- (100) orthorhombic Ba6InMg2 surface (Fmmm, No. 69), t_film = 6.1 Å: r2SCAN+SOC work function Φ 2.42 eV
- FeIr2Ni8 (C2/m), (100) surface, 12.3 Å film: HISS (remark: doubtful: the run may have ended in a false, metastable or unconverged electronic or spin state) work function Φ 4.48 eV
- (11-20) rhombohedral MgOSc2 surface (R3m, No. 160), t_film = 9.6 Å: LDA work function Φ 3.20 eV
- rammelsbergite (nickel diarsenide) (Pnnm, No. 58), (100) facet, t_film = 11.8 Å: LDA work function Φ 5.00 eV
- (11-20) rhombohedral AlBa2GaPd6 surface (R-3, No. 148), t_film = 13.3 Å: HSE06 work function Φ 3.55 eV
- (100) tetragonal AlFe2Zn surface (I-4m2, No. 119), t_film = 7.2 Å: LDA work function Φ 4.74 eV
- (100) tetragonal B2NP surface (P-4m2, No. 115), t_film = 7.2 Å: LDA (remark: doubtful) work function Φ 5.09 eV
- (10-10) hexagonal CaInPt2 surface (P63/mmc, No. 194), t_film = 7.9 Å: r2SCAN+SOC work function Φ 3.62 eV